Computed values

Calculations on an In atom (neighbours O at 2.08, 2.08, 2.23, 2.40 and 2.47 Å; nearest metal Zn at 2.98 Å; 3.77 Å from the defect) at an O vacancy holding one H (charge 0; as H on metal; the missing O was bonded to 2 Ga and 1 Zn; nearest metals Ga at 1.7 Å, Ga at 1.8 Å, Zn at 3.1 Å, Zn at 3.4 Å and In at 3.8 Å) in low-density a-InGaZnO4 model with ρ = 5.24 g·cm⁻³ with LAK on r2SCAN geometries (remark: not checked against measurements; a learned potential made the glass; the isotropic part lacks core polarization; this form is never the stable one in HSE06) yield an isotropic hyperfine constant A_iso of ¹¹⁵In of 811 MHz, a principal hyperfine parameter A_ii of ¹¹⁵In (smallest in magnitude) of 767 MHz, a principal ¹¹⁵In hyperfine coupling constant of intermediate magnitude of 774 MHz and a largest-magnitude eigenvalue of the In-115 hyperfine matrix of 891 MHz.